Computed values

With r2SCAN, we obtain for Y7In3N2 in Cmmm, orthorhombic a mean ε2 of the transitions between bands from 800 to 2500 nm of 17.3, a mean absorption of a small sphere in water from 700 to 1350 nm of 4.1 μm² per μm³ and a mean absorption of a small sphere in water from 400 to 700 nm of 16.5 μm² per μm³.

With r2SCAN+rVV10, we obtain for SnSbAs in P4/nmm a mean ε2 of the transitions between bands from 800 to 2500 nm of 90.4, a mean absorption of a small sphere in water from 700 to 1350 nm of 1.6 μm² per μm³ and a mean absorption of a small sphere in water from 400 to 700 nm of 5.4 μm² per μm³.

With r2SCAN, we obtain for Sc4SiN3 in P6_3/mmc, hexagonal a mean ε2 of the transitions between bands from 800 to 2500 nm of 23.7, a mean absorption of a small sphere in water from 700 to 1350 nm of 8.6 μm² per μm³ and a mean absorption of a small sphere in water from 400 to 700 nm of 22.1 μm² per μm³.

Calculations on ZnAl in P6_3/mmc, hexagonal with r2SCAN yield a mean ε2 of the transitions between bands from 800 to 2500 nm of 151.5, a mean absorption of a small sphere in water from 700 to 1350 nm of 0.6 μm² per μm³ and a mean absorption of a small sphere in water from 400 to 700 nm of 2.7 μm² per μm³.

Calculations on Y5SnS4 in I4/m with r2SCAN+rVV10 yield a mean ε2 of the transitions between bands from 800 to 2500 nm of 10.6, a mean absorption of a small sphere in water from 700 to 1350 nm of 19.5 μm² per μm³ and a mean absorption of a small sphere in water from 400 to 700 nm of 21.5 μm² per μm³.

Calculations on Y2Ge3 in Immm, orthorhombic with r2SCAN yield a mean ε2 of the transitions between bands from 800 to 2500 nm of 32.1, a mean absorption of a small sphere in water from 700 to 1350 nm of 4.4 μm² per μm³ and a mean absorption of a small sphere in water from 400 to 700 nm of 11.4 μm² per μm³.

With r2SCAN, we obtain for vanadium dioxide(B) a mean ε2 of the transitions between bands from 800 to 2500 nm of 8.6, a mean absorption of a small sphere in water from 700 to 1350 nm of 11.6 μm² per μm³ and a mean absorption of a small sphere in water from 400 to 700 nm of 9.7 μm² per μm³.

Calculations on HfTaC2 in R-3m with r2SCAN yield a mean ε2 of the transitions between bands from 800 to 2500 nm of 12.4, a mean absorption of a small sphere in water from 700 to 1350 nm of 11.0 μm² per μm³ and a mean absorption of a small sphere in water from 400 to 700 nm of 17.3 μm² per μm³.

With r2SCAN, we obtain for CdBi2O in P2/m, monoclinic (wavelength: 633, thickness: 10) a mean ε2 of the transitions between bands from 800 to 2500 nm of 49.4.

Calculations on SrCa4Ir in I4/m, tetragonal with r2SCAN yield a mean ε2 of the transitions between bands from 800 to 2500 nm of 26.9, a mean absorption of a small sphere in water from 700 to 1350 nm of 7.8 μm² per μm³ and a mean absorption of a small sphere in water from 400 to 700 nm of 46.6 μm² per μm³.

With r2SCAN, we obtain for Cu37Ga9Si6 in P3, trigonal a mean ε2 of the transitions between bands from 800 to 2500 nm of 35.3, a mean absorption of a small sphere in water from 700 to 1350 nm of 4.3 μm² per μm³ and a mean absorption of a small sphere in water from 400 to 700 nm of 15.6 μm² per μm³.